DFT results

Formula & Symmetry & System & Theory & Remark & Result \\
\hline
c-BN & - & +1.5% biaxial strain in the (111) plane & CHGNet 0.3.0 (machine-learned potential) & - & E$_{strained}$ − E$_{unstrained}$ 6.136 meV atom⁻¹; mean biaxial stress (tension positive) 10.56 GPa \\
ScGaO3 & P63/mmc & -1.2% biaxial strain in the (11-20) plane & DFT-PBEsol & - & E$_{strained}$ − E$_{unstrained}$ 2.856 meV atom⁻¹; mean biaxial stress (tension positive) -3.445 GPa \\
In2GaAsSb2 & P3m1 & +2% uniaxial strain along [1-100] & PET-OMat-S (machine-learned potential) & - & E$_{strained}$ − E$_{unstrained}$ 2.307 meV atom⁻¹; longitudinal stress in uniaxial tension (+) or compression (−) 1.153 GPa \\
ordered Ga$_{0.4}$Al$_{0.6}$P$_{0.2}$Sb$_{0.8}$ & R3m & +2% biaxial strain in the (0001) plane & PET-OMat-S (machine-learned potential) & - & E$_{strained}$ − E$_{unstrained}$ 7.521 meV atom⁻¹; mean biaxial stress (tension positive) 2.100 GPa \\
TaW$_{3}$S$_{8}$ & Cm & -2% biaxial strain in the (100) plane & PBE+D3(BJ) & - & E$_{strained}$ − E$_{unstrained}$ 13.21 meV atom⁻¹; mean biaxial stress (tension positive) -6.081 GPa \\
ordered Ta$_{0.25}$Nb$_{0.75}$N & P-6m2 & -0.8% uniaxial strain along [11-20] & PET-MAD-S 1.6 (machine-learned potential) & - & E$_{strained}$ − E$_{unstrained}$ 1.014 meV atom⁻¹; longitudinal stress in uniaxial tension (+) or compression (−) -3.647 GPa \\
ordered Si$_{0.25}$Ge$_{0.75}$ & P3m1 & +1.5% biaxial strain in the (0001) plane, other dimensions held & GFN1-xTB (tight binding) & - & E$_{strained}$ − E$_{unstrained}$ 5.581 meV atom⁻¹; mean biaxial stress (tension positive) 2.407 GPa \\
Mg2SnSiAs4 & I-4 & -2% biaxial strain in the (110) plane & DFT-PBE & doubtful: it includes the strain energy of another functional's geometry & E$_{strained}$ − E$_{unstrained}$ 16.29 meV atom⁻¹ \\
SiC3 & R3m & -0.75% biaxial strain in the (0001) plane & GFN1-xTB (tight binding) & - & E$_{strained}$ − E$_{unstrained}$ 1.755 meV atom⁻¹; mean biaxial stress (tension positive) -4.585 GPa \\
ScPb2TaO6 & Pmm2 & +2% biaxial strain in the (001) plane, other dimensions held & DFT-PBEsol & - & E$_{strained}$ − E$_{unstrained}$ 10.86 meV atom⁻¹; mean biaxial stress (tension positive) 6.490 GPa \\
Sr$_{4}$Bi$_{3}$ & I-43d & +2.4% uniaxial strain along [111] & DFT-PBEsol & - & E$_{strained}$ − E$_{unstrained}$ 1.606 meV atom⁻¹; longitudinal stress in uniaxial tension (+) or compression (−) 0.708 GPa \\
YScSi$_{2}$O$_{7}$ & C2 & +1.6% biaxial strain in the (100) plane & DFT-PBEsol & - & E$_{strained}$ − E$_{unstrained}$ 3.609 meV atom⁻¹; mean biaxial stress (tension positive) 3.132 GPa \\
ordered In$_{0.75}$Ga$_{0.25}$Te$_{0.5}$Se$_{0.5}$ & P3m1 & +1% uniaxial strain along [1-100], other dimensions held & DFT (LDA) & - & E$_{strained}$ − E$_{unstrained}$ 0.575 meV atom⁻¹; longitudinal stress in uniaxial tension (+) or compression (−) 0.588 GPa \\
GeSb$_{2}$Te$_{4}$ & - & 2D form, -0.75% biaxial strain in its plane & MS2 & - & E$_{strained}$ − E$_{unstrained}$ 1.113 meV atom⁻¹; average in-plane stress (tensile positive) -0.915 N/m \\
delafossite ScCuO2 & R-3m & +2.25% shear strain between [11-20] and [1-100] & rigid-ion Morse (force field) & - & E$_{strained}$ − E$_{unstrained}$ 1.580 meV atom⁻¹; shear stress component 1.768 GPa \\
sinoite (Si$_{2}$N$_{2}$O) & - & -1% biaxial strain in the (010) plane & PET-OMat-S (machine-learned potential) & - & E$_{strained}$ − E$_{unstrained}$ 2.686 meV atom⁻¹; mean biaxial stress (tension positive) -3.400 GPa \\